{"formula": "TaMo3S5Se3", "sg": "Pm", "case": "+1.5% uniaxial strain along [001], other dimensions held", "xc": "PBE+D3(BJ)", "N(E) within ~0.4 eV of E_F [states/eV per atom]": 0.234, "strain energy per atom [meV/atom]": 0.547, "applied uniaxial stress (σ > 0 for tension) [GPa]": 0.886}
{"formula": "Hf₃ZrTi₂N₆", "sg": "P1̄", "case": "-1.6% biaxial strain in the (001) plane", "xc": "PBEsol", "remark": "doubtful: it relaxed to a cell whose proportions differ from the given one's by over 8%", "N(E) within ~0.4 eV of E_F [states/eV per atom]": 0.347, "strain energy per atom [meV/atom]": 8.722, "direction-averaged in-plane stress σ_ip (positive for tension) [GPa]": -8.314}
{"formula": "Mn2PI", "sg": "Cm", "xc": "PBE", "N(E) within ~0.4 eV of E_F [states/eV per atom]": 0.424, "largest local spin magnetic moment μ_spin [μ_B]": 3.654}
{"formula": "PbSi₁₁", "sg": "P3m1", "xc": "rVV10", "remark": "doubtful", "N(E) within ~0.4 eV of E_F [states/eV per atom]": 0.106}
{"formula": "NbSeS", "sg": "P-6m2", "xc": "r2SCAN", "remark": "doubtful", "N(E) within ~0.4 eV of E_F [states/eV per atom]": 0.676}
{"formula": "TiMn₄Al₈", "sg": "I4/mmm", "case": "+4.5% shear strain between [110] and [001]", "xc": "PBE", "N(E) within ~0.4 eV of E_F [states/eV per atom]": 0.739, "strain energy per atom [meV/atom]": 6.681, "shear stress σ_s [GPa]": 3.404}
{"formula": "Ge₃Ta₅C₅Sn₃", "sg": "P3m1", "xc": "rSCAN", "N(E) within ~0.4 eV of E_F [states/eV per atom]": 0.504}
{"formula": "In3B5N8", "sg": "P3m1", "xc": "PBE+D3(BJ)", "N(E) within ~0.4 eV of E_F [states/eV per atom]": 0.265}
{"formula": "Pb₃Zr₂Te₇", "sg": "I4/mmm", "xc": "r2SCAN+SOC", "N(E) within ~0.4 eV of E_F [states/eV per atom]": 0.408}
{"formula": "Ta2NbMoCo8", "sg": "P3m1", "case": "-0.8% uniaxial strain along [0001]", "xc": "PBEsol", "N(E) within ~0.4 eV of E_F [states/eV per atom]": 1.488, "spin polarisation near the Fermi level [%]": -10.38, "largest local spin magnetic moment μ_spin [μ_B]": 1.053}
{"formula": "TaW₃Si₈", "sg": "Pmmm", "case": "+2% biaxial strain in the (001) plane", "xc": "PBEsol", "N(E) within ~0.4 eV of E_F [states/eV per atom]": 0.214, "strain energy per atom [meV/atom]": 15.80, "direction-averaged in-plane stress σ_ip (positive for tension) [GPa]": 8.944}
{"formula": "Si₃C₂Ge", "sg": "P6₃mc", "xc": "rev-vdW-DF2", "remark": "doubtful: the average over energy may be far from the value at the Fermi level itself, and can even change the other way", "N(E) within ~0.4 eV of E_F [states/eV per atom]": 0.271}
{"formula": "Pd2TeSe3", "sg": "P21", "case": "-2.25% biaxial strain in the (010) plane", "xc": "PBEsol", "N(E) within ~0.4 eV of E_F [states/eV per atom]": 0.545, "strain energy per atom [meV/atom]": 6.809, "direction-averaged in-plane stress σ_ip (positive for tension) [GPa]": -2.440}
{"formula": "Li2FeTe2", "sg": "P-4m2", "case": "no spin", "xc": "r2SCAN", "N(E) within ~0.4 eV of E_F [states/eV per atom]": 0.894}
{"formula": "Li4Ga4SSe7", "sg": "P3m1", "xc": "PBE+D3(BJ)", "N(E) within ~0.4 eV of E_F [states/eV per atom]": 0.199}
{"formula": "NbTaN₂", "sg": "P6̄m2", "case": "-1% biaxial strain in the (0001) plane", "xc": "PBE", "N(E) within ~0.4 eV of E_F [states/eV per atom]": 0.179, "strain energy per atom [meV/atom]": 4.976, "direction-averaged in-plane stress σ_ip (positive for tension) [GPa]": -7.644}